First-principles data

rhombohedral BiFeO3; r2SCAN; mean electron effective mass: 3.42 m_e
Fe-Co-Ni compound Fe4Co5Ni [P4/mmm, #123], +1.5% [100] uniaxial strain; PET-OMat-S (machine-learned potential); volume: 11.4 Å³/atom